## PdSrSi (space group P2$_1$3)
DFT (r2SCAN) results
shear modulus: 25 GPa
E: 67 GPa

## molybdic oxide (MoO$_3$) (space group P2$_1$/c)
r²SCAN+rVV10 results
shear modulus: 43 GPa
E: 99 GPa

## ScSbSe$_3$ (space group Pnma)
r²SCAN+rVV10 results
shear modulus: 19 GPa
E: 49 GPa

## TaRh3H (space group Pm-3m)
DFT (r2SCAN) results
shear modulus: 142 GPa
E: 366 GPa